Within PW91, the (100) surface of Li2BaSi [Pmmn] (7.0 Å film) is found to have a calculated energy gap of 0.00 eV. Al2CS [R3m] was studied in DFT-LDA, where its calculated energy gap equals 0.00 eV.